DFT results

Ba3Cu2O5 in #71 was studied in r2SCAN+U, where its theoretical direct band gap equals 1.53 eV and its theoretical band-gap energy (incl. SOC) equals 1.29 eV.

PdMoO4 in P-1 was studied in r2SCAN+U, where its magnetic moment equals 0.0 μB/atom.

Li6MgPd12 in #148 was studied in r2SCAN+rVV10, where its width of the hyperbolic energy window equals 0.00 eV, its CIELAB chroma C*_ab equals 4, its CIE L* equals 81, its a* equals -1, its colour coordinate b* equals 3 and its lowest plasma energy ħω_p over all polarisations equals 2.26 eV.

Sr3Hf2O7 in #68 was studied in HSE06, where its theoretical direct band gap equals 5.73 eV.

Within r2SCAN+U, Ni2FePdO6 in #146 is found to have a theoretical band gap E_g of 0.0 eV.

ZnAlSbTe in R3m was studied in Boltzmann equation in r2SCAN, where its off-diagonal share of the lattice thermal conductivity at 300 K from r2SCAN Boltzmann transport equals 0.26 %, its lattice thermal conductivity anisotropy ratio κ_max/κ_min at 300 K (BTE, r2SCAN) equals 1.12, its κ_lat along the lowest-conductivity axis (T = 300 K, BTE, r²SCAN) equals 14.38 W/mK, its r2SCAN Boltzmann-equation mean phonon linewidth relative to frequency at 300 K equals 0.66 % and its direction-averaged lattice contribution to the thermal conductivity at 300 K from Boltzmann transport theory at the r2SCAN level equals 15.53 W/mK.

Li4SrCa2Si2N6 in #12 was studied in r2SCAN, where its enthalpy of formation equals -1.1 eV per atom.

Within HSE06+D3, SiSe in #36 is found to have a maximum phonon frequency ω_max at Γ (HSE06, no NAC) of 559 cm^-1, a HSE06-calculated ratio of the strongest infrared line's strength to the summed strength of all lines of 81 %, an IR intensity of the strongest mode (HSE06) of 241 km/mol per formula unit, a volume-normalized sum of all IR mode intensities calculated with HSE06 of 6.41 km/mol per Å³ and a position of the strongest IR peak (HSE06) of 381 cm^-1.

The (10-12) surface of Gd2Os3Al in #194 was studied in r2SCAN, where its E_vac − E_F equals 3.2 eV.

Ba8Y4CuW3O24 in I4/mmm was studied in r2SCAN+U, where its enthalpy of formation equals -3.1 eV per atom.

HfPd6Sn in P4/mmm was studied in r2SCAN, where its bulk resistivity at room temperature equals 16 micro-ohm cm.

Within optB86b-vdW, Ba2Al in C2/m is found to have a ρ_calc of 3.68 g/cm^3, an E_hull (compound itself excluded from the hull) of 72 meV/atom and a density of states at the Fermi level of 1.61 per eV per atom.